## [Ni(C₂H₇O₇P₂)(H₂O)₅]⁺(aq), octahedral, triplet, ligand bound by 1 phosphoryl O, protonated at alcohol O and phosphoryl O ×3; ligand, in any protonation state: 1-hydroxyethane-1,1-diphosphonate
B3LYP-D4/C-PCM with 12 explicit outer waters results
mean bond length from Ni to the ligand's phosphoryl O: 2.035 Å
mean bond length from Ni to water: 2.107 Å
number of hydrogen bonds donated to the outer waters: 11
number of hydrogen bonds accepted from the outer waters: 7